Calculated properties

Q: What does PBEsol give for Li2ClBr [P3m1]?
A: The computed Eg is 5.03 eV.

Task: estimate the PBEsol result for NbCoCu [Imma] (+1.2% [001] uniaxial strain).
Answer: net magnetic moment μ 0.06 μB per atom

Q: What does MACE-MPA-0 (machine-learned potential) give for V2SnSiO8 [Imm2] (remark: without LO-TO splitting)?
A: The maximum zone-center phonon frequency (no LO-TO splitting) is 778 cm⁻¹.

Task: estimate the SevenNet-l3i5 (machine-learned potential) result for Mg4CuGaO6 [P2/m].
Answer: K0 136 GPa

Task: estimate the PW91 result for NbPF [Cmmm].
Answer: E_form -1.22 eV/atom

Task: estimate the PBE result for tausonite (strontium titanium oxide) (at a pressure of 1.5 GPa) (remark: doubtful).
Answer: orientationally averaged effective hole mass (harmonic average) 1.142 m0

Task: estimate the PET-OMat-S (machine-learned potential) result for B1 titanium monocarbide (remark: without LO-TO splitting).
Answer: maximum zone-center phonon frequency (no LO-TO splitting) 468 cm⁻¹

Q: What does MACE-MPA-0+D3(BJ) (machine-learned potential) give for Na2GeS3 [Cmc2_1]?
A: The lowest zone-center optical phonon frequency (negative if imaginary) is 60.97 cm⁻¹.

Task: estimate the MACE-MPA-0 (machine-learned potential) result for Pb4Sn3Ge [P-43m].
Answer: polycrystalline longitudinal sound velocity 2.367 km/s, S-wave velocity of the polycrystalline material 1.073 km/s and Debye temperature from elastic constants 107.8 K

Task: estimate the MACE-MPA-0 (machine-learned potential) result for Zr6CO [P312].
Answer: cell volume per atom 18.7 Å^3/atom

Task: estimate the RPBE result for FeCrSi2 [P2_1] (+3% [100] uniaxial strain).
Answer: computed Eg 0.00 eV

Task: estimate the PBEsol result for rhombohedral Sb [R-3m] (+2.4% biaxial strain in the (0001) plane).
Answer: lowest zone-center optical phonon frequency (negative if imaginary) 64.70 cm⁻¹